a 4-atom Zn cluster on monolayer 1T-PtSe2, lowest form found, unreacted with the surface
functional: r²SCAN+rVV10
remark: this method missed its lab check; the flat form isn't level
energy gain per atom on clustering of isolated adatoms (positive if clustering is favorable): 0.30 eV
E_(N−1) + E1 − EN (adsorbed clusters and isolated adatom): 0.51 eV
formation energy per atom relative to the bulk metal: 1.05 eV
cluster binding energy per atom with respect to atoms in vacuum (> 0 if bound): 0.64 eV
E_frag (2 + 2 atoms, fragments adsorbed): 0.67 eV